We ran optPBE-vdW on Nb1 Pd2 Pt4 (space group #12) and found that its computed band gap is 0.00 eV.
We ran hybrid DFT (HSE06) on Ca1 Hf2 N4 Sc1 (1 1 0) (space group #74) (11.4 Å film) and found that its computed band gap is 0.00 eV.
We ran DFT (PBEsol) on the (10-10) surface of Y3PtAu2In3 (space group P-62m) (6.6 Å film) and found that its computed band gap is 0.00 eV.
We ran HISS+SOC on Cu1 Hf1 Pd2 (space group #139) and found that its computed band gap is 0.00 eV.
When the (101) surface of Sc5Ru4Pt (space group P4/mmm) (12.5 Å film) is calculated with hybrid DFT (HSE06), the computed band gap is 0.00 eV.
When Hf1 Sb1 Y1 (space group #129) is calculated with hybrid DFT (HSE06), the computed band gap is 0.00 eV.
When Ba1 Ca3 O6 Pd2 (space group #5) is calculated with vdW-DF-cx, the computed band gap is 0.46 eV.
We ran vdW-DF3-opt2 on Ir3 Rh1 Sn2 (space group #31) and found that its computed band gap is 0.00 eV.